According to LAK, monoclinic Ag₃BaCaO₆Sr [Cm, No. 8] (remark: doubtful: it includes the strain energy of another functional's geometry) has a BaSr₂Ag₃O₆–BaCa₂Ag₃O₆ mixing energy (C2/m endmembers as reference) of 0.337 meV atom⁻¹.